Calculated properties

crystal & space group & system & functional & result \\
\hline
CaLaAgTe3 & P2_1/m & - & PBEsol & volume 30 Å³ per atom \\
TiNbSi & P31m & - & r2SCAN & a-axis lattice constant 6.800 Å; c-axis length 3.561 Å \\
Zr3TiAs4 & P3m1 & (11-20) surface plane, slab thickness = 3.7 Å & r²SCAN+SOC & work function φ 4.6 eV \\
LaPdNiSb2 & P4/nmm & (100) surface plane, slab thickness = 9.1 Å & BEEF-vdW & electronic density of states near the Fermi level (within about 0.2 eV) 0.611 states/eV per atom \\